- rock salt americium monosulfide: r²SCAN imaginary part of the interband dielectric function at 3 eV 3.6, imaginary part of the interband dielectric function at 5 eV 4.2
- monoclinic As<sub>4</sub>Ca<sub>2</sub>HfNb (P2/m): r²SCAN theoretical E<sub>g</sub> 0.00 eV
- rhombohedral I<sub>6</sub>Li<sub>2</sub>PbSn (R3): r2SCAN+rVV10 avg. Bader vol. (Li) 4.2 Å3, avg. Bader vol. (Pb) 27.4 Å3, avg. Bader vol. (Sn) 25.8 Å3, avg. Bader vol. (I) 49.6 Å3
- tetragonal Cs<sub>2</sub>H<sub>4</sub>Pt (P4<sub>2</sub>/mnm): r²SCAN K/μ 2.69, speed of longitudinal sound waves 2.11 km s⁻¹, shear sound velocity 1.05 km s⁻¹, mean sound speed 1.18 km s⁻¹, Debye temperature θ<sub>D</sub> 122 K, minimum phonon thermal conductivity 0.28 W m-1 K-1
- SrCeVO4 (I4mm): r2SCAN+U shifted to the HSE06 gap n<sub>o</sub>(589 nm) 2.18, refractive index along the c axis at 589 nm 2.14
- V6AlSn (Pm-3): r²SCAN imaginary part of the interband dielectric function at 3 eV 20, imaginary part of the interband dielectric function at 5 eV 8.5
- rhombohedral Li<sub>8</sub>O<sub>6</sub>Rh (R-3): r²SCAN electron density-of-states effective mass 13 mₑ, conduction-band effective DOS at 300 K 1.2e+21 cm⁻³, spacing of the two lowest conduction bands in the spin channel of the CBM 2.05 eV, valence-band hole effective mass 4.5 mₑ, hole DOS mass m<sub>dh</sub> 4.3 mₑ, effective density of states for holes at T = 300 K 2.2e+20 cm⁻³
- monoclinic As<sub>4</sub>HfNi<sub>2</sub>Pd<sub>2</sub>Ti<sub>2</sub> (Pm): r²SCAN electronic density of states N(E<sub>F</sub>) with SO coupling 0.18 per eV per atom
- trigonal Al<sub>2</sub>O<sub>8</sub>PbTi<sub>2</sub> (P-3): r2SCAN shifted to the HSE06 gap n<sub>o</sub>(589 nm) 1.86, refractive index along the c axis at 589 nm 1.91
- NaAsBr4 (C2/c): r2SCAN+rVV10 shifted to the HSE06 gap E<sub>onset</sub> (direct absorption, α = 1/μm) 3.55 eV, theoretical absorption onset energy minus bandgap 0.05 eV, E<sub>onset</sub> (direct absorption, α = 10/μm) 3.70 eV, α<sub>direct</sub> at λ = 589 nm 0.00 per μm, ideal solar cell efficiency for a 0.5 μm thick absorber with direct absorption only 1.0 %
- Pu3O8 (Cmcm): HSE theoretical smallest valence-to-conduction band separation at the same k-point 1.52 eV
- monoclinic BrMgSbSe<sub>2</sub> (C2/m): r2SCAN+rVV10 avg. Bader vol. (Mg) 6.0 Å3, avg. Bader vol. (Sb) 24.2 Å3, avg. Bader vol. (Se) 31.1 Å3, avg. Bader vol. (Br) 36.9 Å3
- tetragonal AlSiSr (I4<sub>1</sub>md): r²SCAN unscreened plasma frequency 3.79 eV, v<sub>F</sub>,rms 5.69 ×10⁵ m/s, ρλ 20.1 ×10⁻¹⁶ Ω m², lowest plasma frequency ω<sub>p</sub> 3.34 eV, maximum plasma frequency 3.99 eV, ρ × λ (best axis) 18.8 ×10⁻¹⁶ Ω m²
- cubic Au<sub>4</sub>LaPd (F-43m): r²SCAN mean atomic volume 20.0 Å³ per atom
- tetragonal Co<sub>2</sub>In<sub>5</sub>Zn (P4<sub>2</sub>/m): r²SCAN indium 5p occupation number per atom 2.1, indium 5p band centre (filled states only, Fermi level at zero) -3.65 eV
- hexagonal B<sub>6</sub>TaV<sub>2</sub> (P6/mmm): r²SCAN density of states at the Fermi level 0.42 per eV per atom